Compound	Space group	Case	Functional	Hole mass (harmonic mean over directions) [m_e]
C5H12O4	I-4	at 6 GPa	rVV10	2.009